With DFT-r2SCAN, we obtain for a (11-20) slab of W$_{2}$Be$_{3}$Si (R-3m) a surface energy σ of 2.6 J/m². Calculations on Mg$_{3}$ZnIn$_{8}$S$_{16}$ (P2/m) with r2SCAN+rVV10 yield a volume of 22 Å³ per atom. Calculations on Cs$_{2}$In$_{2}$Sb$_{2}$As (P2$_{1}$/c) with r2SCAN+rVV10 yield a ⟨γ⟩_Wulff of 0.39 J/m², a fractional area of the dominant set of symmetry-equivalent faces on the Wulff polyhedron of 33 %, a flatness of the equilibrium crystal shape of 1.55, a particle elongation (Gibbs–Wulff construction) of 1.01, a sphericity of the Wulff shape of 0.89 and a formation energy E$_{f}$ of 5 nm NPs of -0.438 eV atom⁻¹. With DFT-r2SCAN, we obtain for gamma-TiAl (P4/mmm) (remark: the magnetic order is undecided) a max. atomic moment of 0.40 μ_B, a J$_{s}$ of 0.00 T, a magnitude of the spin polarization at the Fermi level of 0.00 % and an energy by which FM order is favored over the best competing order of -1 meV per magnetic atom. With DFT-r2SCAN, we obtain for SrNi$_{4}$B (Imma) a ρ of 7.16 g/cm3, an energy above the lowest-energy combination of other phases of 40 meV/atom, a cohesive energy E$_{c}$ of 4.60 eV atom⁻¹ and a density of states at the Fermi energy of 0.60 per eV per atom. Calculations on Mg6SnO8 (Fm-3m) with DFT-r2SCAN yield a theoretical smallest direct gap of 4.66 eV. Calculations on InGaN2 (P-4m2) with DFT-r2SCAN yield a ρ of 6.60 g/cm3, an energy above the lowest-energy combination of other phases of 56 meV/atom and a cohesive energy E$_{c}$ of 4.02 eV atom⁻¹. Calculations on the (001) surface of RhPd2As6 (Pbca) with RPBE (remark: on (001), S next to Pd, H to As) yield a dissociative adsorption barrier of gas-phase H$_{2}$S (RPBE) of 0.33 eV and an E$_{TS}$ for H$_{2}$S dissociation in RPBE of 0.33 eV. With DFT-r2SCAN, we obtain for a (10-12) slab of Mg$_{2}$Cu$_{3}$Ge (P6$_{3}$/mmc) a vacuum work function of 3.5 eV. Calculations on Zr30In5CBi18 (P-31m) with DFT-PBEsol yield a ρ of 9.83 g/cm3, an energy above the lowest-energy combination of other phases of 22 meV/atom and a density of states at the Fermi energy of 0.46 per eV per atom. With DFT-r2SCAN, we obtain for Fe$_{3}$Co$_{4}$Al (R-3m) a spin polarization of the current (negative for minority spin) of 100 %, a minimum directional plasma frequency of 5.64 eV, a highest Drude plasma frequency along any direction of 5.93 eV, a resistivity–MFP product of 14.7 10⁻¹⁶ Ω m², a resistivity times electron mean free path along the axis where the product is smallest of 14.3 10⁻¹⁶ Ω m² and a product of bulk resistivity and mean free path along the least favourable axis of 15.6 10⁻¹⁶ Ω m². With DFT-r2SCAN, we obtain for a (13-3) slab of CuSi$_{2}$N$_{3}$ (Cc) a surface energy σ of 2.1 J/m². Calculations on orthorhombic ZnSiN$_{2}$ with r2SCAN+rVV10 yield a formation energy of -1.0 eV atom⁻¹. Calculations on Fe$_{5}$(BO$_{3}$)$_{4}$ (P-1) with r2SCAN+U yield a volume of 10 Å³ per atom. With DFT-r2SCAN, we obtain for Zr2AuN (P63/mmc) a total magnetic moment per atom of 0.0 μB/atom. With DFT-r2SCAN, we obtain for a (011) slab of Li$_{3}$Ca$_{2}$PN$_{4}$ (P2$_{1}$/m) a surface energy σ of 1.1 J/m². Calculations on chalcopyrite AgAlSe$_{2}$ (I-42d) with DFT-r2SCAN yield a shear modulus of 18 GPa and an E-modulus of 48 GPa. With DFT-r2SCAN, we obtain for BaLaTiN$_{3}$ (P2$_{1}$/c) a formation energy of -1.6 eV atom⁻¹. With DFT-r2SCAN, we obtain for Zr4CuAl7 (R-3m) an incompressibility of 124 GPa. Calculations on GaCr$_{2}$RhO$_{6}$ (C2/c) with DFT-HSE06 yield a max. atomic moment of 2.43 μ_B, a J$_{s}$ of 0.00 T and an energy by which FM order is favored over the best competing order of -39 meV per magnetic atom. Calculations on the (11-1) surface of ScTi5N3 (C2/m) with DFT-r2SCAN yield a surface energy σ of 2.3 J/m². With DFT-r2SCAN, we obtain for a (211) slab of Co$_{3}$CuAl$_{4}$ (Im-3m) a vacuum work function of 4.6 eV. Calculations on La$_{5}$Al$_{3}$Ti$_{3}$O$_{18}$ (P-1) with DFT-HSE06 yield a formation energy of -3.4 eV atom⁻¹. With DFT-HSE06, we obtain for BaTmCuS$_{3}$ (Cmcm) (remark: 4f levels left out) a theoretical band gap of 2.1 eV. With r2SCAN+rVV10, we obtain for CsHfReN$_{4}$ (R-3m) a formation energy of -0.8 eV atom⁻¹. Calculations on Ce3Y5O13 (R-3) with DFT-r2SCAN yield a ρ of 5.70 g/cm3, an energy above the lowest-energy combination of other phases of 44 meV/atom and a cohesive energy E$_{c}$ of 7.08 eV atom⁻¹. With DFT-r2SCAN, we obtain for Sr$_{3}$NiCu$_{3}$ (C2/m) an incompressibility of 33 GPa. Calculations on davemaoite (CaSiO$_{3}$) (Pm-3m) with DFT-HSE06 yield a theoretical band gap of 5.8 eV. With DFT-r2SCAN, we obtain for FeBe (P4/mmm) an incompressibility of 159 GPa. With DFT-r2SCAN, we obtain for ZrCuSb2 (Pmmn) a formation energy of -0.4 eV atom⁻¹. With RPBE, we obtain for the (100) surface of Tm6MgS8 (Fm-3m) a RPBE-calculated hydrogen adsorption energy ΔE_H* of -0.19 eV. Calculations on K$_{2}$NaInSb$_{2}$ (Ibam) with the study of doping limits (r2SCAN+rVV10, against HSE06's band edges) yield an E$_{F}$ − E$_{V}$ at the p-type doping limit of -0.11 eV and an E$_{CBM}$ − E$_{pin}$ for n-type doping of -0.09 eV.